Calculated properties

Q: What does r2SCAN give for Y8P4S3 (C2/m)?
A: The mean interband ε2 from 800 to 2500 nm is 17.

Task: estimate the r2SCAN result for YScNi (C2/m).
Answer: resistivity times mean free path along worst axis 25.7 ×10⁻¹⁶ Ω m² and spin polarisation of current 4 %

Q: What does r2SCAN give for α-V4As3 (Cmcm)?
A: The states at the Fermi level is 0.51 per eV per atom.

Task: estimate the r2SCAN result for La2AgSi (P21/m).
Answer: states at the Fermi level 0.60 per eV per atom

Q: What does r2SCAN give for AgCrNpO6 (P-31c)?
A: The sizes of spin moments (with spin-orbit coupling, Ag) is 0.29 μB, the sizes of spin moments (with spin-orbit coupling, Cr) is 1.48 μB, the sizes of spin moments (with spin-orbit coupling, Np) is 1.00 μB and the net spin moment (with spin-orbit coupling) is 1.95 μB per formula unit.

Task: estimate the r2SCAN result for Tb5Tl3 (P6_3/mcm).
Answer: mean interband ε2 from 800 to 2500 nm 27

Q: What does r2SCAN+rVV10 give for K3Y3ZrTe8 (R-3m)?
A: The field gradient Vzz (K) is -1.01 ×10²¹ V/m², the field gradient's asymmetry (K) is 0.20, the quadrupole coupling size (K) is 1.47 MHz, the highest NQR line (K) is 0.740 MHz, the field gradient Vzz (Y) is -0.79 ×10²¹ V/m² and the field gradient's asymmetry (Y) is 0.11.

Task: estimate the r2SCAN result for Ca3InP3 (Pnma).
Answer: electron mass (along b) 0.16 m_e, electron mass (along a) 0.65 m_e and electron mass (along c) 1.9 m_e

Q: What does r2SCAN give for Pd7Cu4Sn (P-3m1)?
A: The field gradient Vzz (Sn) is -4.14 ×10²¹ V/m² and the field gradient's asymmetry (Sn) is 0.00.

Task: estimate the r2SCAN shifted to the HSE06 gap with spin–orbit coupling result for NaSrBi (P-62m).
Answer: refractive index at long wavelengths 3.32, electronic permittivity 11.0, refractive index at 589 nm 3.48, birefringence at long wavelengths 0.039, birefringence at 589 nm 0.422 and onset of direct absorption at 1 per μm 0.60 eV

Task: estimate the r2SCAN result for FeIr8 (I4/mmm).
Answer: magnetic moment 0.20 μB/atom

Task: estimate the r2SCAN+rVV10 result for C11H16ClN5O2 (Cc).
Answer: shear modulus 7.1 GPa, Young's modulus 18.1 GPa, Poisson ratio 0.28, density 1.58 g/cm³, hydrostatic bulk modulus 13.3 GPa and universal anisotropy index 1.5

Q: What does HSE06 give for C4N4S4Cl2 (Pbca)?
A: The calculated band gap is 1.77 eV.

Q: What does r2SCAN give for Cr4InGeC2 (P-6m2)?
A: The wavelength (dip in reflectance) is 390 nm and the reflectance (dip in reflectance) is 44 %.

Q: What does r2SCAN give for Sr6CrN5 (P6_3/mcm)?
A: The volume is 20.8 Å³/atom.

Task: estimate the r2SCAN result for Li4MgTeO6 (C2).
Answer: distance to the next valence band 0.02 eV

Q: What does r2SCAN+U give for CaFe3Ti4O12 (Im-3)?
A: The mean Bader charge (Ca) is 1.62 e, the mean Bader charge (Fe) is 1.49 e, the mean Bader charge (Ti) is 2.39 e and the mean Bader charge (O) is -1.30 e.

Task: estimate the r2SCAN+U+rVV10 result for CsKCoI4 (P2_1/m).
Answer: formation energy -1.14 eV/atom

Q: What does r2SCAN+rVV10 give for Pt2Te3 (R-3m)?
A: The colour CIELAB (L*) is 85, the colour CIELAB (a*) is -2, the colour CIELAB (b*) is 8 and the colour CIELAB (C*) is 9.

Q: What does r2SCAN give for LuAg2ScO4 (P-3m1)?
A: The distance to the next valence band is 0.00 eV.

Task: estimate the r2SCAN result for Hf2ZrPt4Sb4 (I-42m).
Answer: elastic constant (C11) 185 GPa, elastic constant (C12) 98.5 GPa, elastic constant (C13) 96.5 GPa, elastic constant (C33) 181 GPa, elastic constant (C44) 59.7 GPa and elastic constant (C66) 66.2 GPa

Task: estimate the HSE06 result for Bi3SnO7 (C222_1).
Answer: sizes of the largest moments within atomic spheres (O) 0.28 μB

Q: What does r2SCAN give for CuF2 (Pbca)?
A: The magnetic moment is 0.00 μB/atom.

Task: estimate the r2SCAN+rVV10 result for GaAlP2S8 (P222).
Answer: electrons per atom (filled shells, Ga 4s) 0.9, band centre from the valence band top (filled shells, Ga 4s) -7.36 eV, electrons per atom (filled shells, Ga 4p) 1.6, electrons per atom (filled shells, Al 3p) 1.6, electrons per atom (filled shells, P 3p) 2.8 and electrons per atom (filled shells, S 3p) 4.5

Q: What does r2SCAN give for Zn2Si2AsP3 (C2)?
A: The gap slope with pressure is -25.1 meV/GPa, the calculated gap slope with log volume is 2.24 eV, the calculated least direct gap slope with log volume is 2.24 eV and the hydrostatic bulk modulus is 89.3 GPa.

Q: What does r2SCAN give for La3Sc7Pt4 (C2/m)?
A: The formation energy is -0.81 eV/atom.

Task: estimate the r2SCAN result for Ag6V2O5(AsO4)2 (C2/c).
Answer: mean Bader basin volume (Ag) 17.9 Å³, mean Bader basin volume (V) 7.1 Å³, mean Bader basin volume (As) 7.5 Å³ and mean Bader basin volume (O) 12.9 Å³

Q: What does r2SCAN give for Ca5PdPt2 (I4/mcm)?
A: The permittivity at 633 nm (ε1) is -5.4 and the permittivity at 633 nm (ε2) is 13.

Q: What does r2SCAN+rVV10 give for Rb4Cd3Cl10 (I4/mmm)?
A: The distance to the next valence band is 0.00 eV.

Q: What does r2SCAN give for Ti2Pd2Cu2InGa (P-4m2)?
A: The mean interband ε2 from 800 to 2500 nm is 31.

Task: estimate the r2SCAN result for YMgPt2Ga4 (Amm2).
Answer: mean Bader basin volume (Y) 14.8 Å³, mean Bader basin volume (Mg) 6.6 Å³, mean Bader basin volume (Pt) 25.9 Å³ and mean Bader basin volume (Ga) 17.2 Å³

Q: What does HSE06 give for LiBa2Fe2N3 (C2/c)?
A: The calculated least direct gap is 1.60 eV.